First-principles data

At the r2SCAN+SOC level, a neutral Nb-on-vanadium antisite defect (Nb(V)) (site 2 of 3) in NbVC (space group P3m1) (36-atom supercell, referenced to the pure elements) shows a defect formation energy of -0.06 eV. At the PET-OMat-S (machine-learned potential) level, a neutral Pd-on-Y antisite (4-fold site) in Y3Pd2 (space group P4/mbm) (30-atom cell, Pd-rich) shows a defect formation energy of -2.26 eV.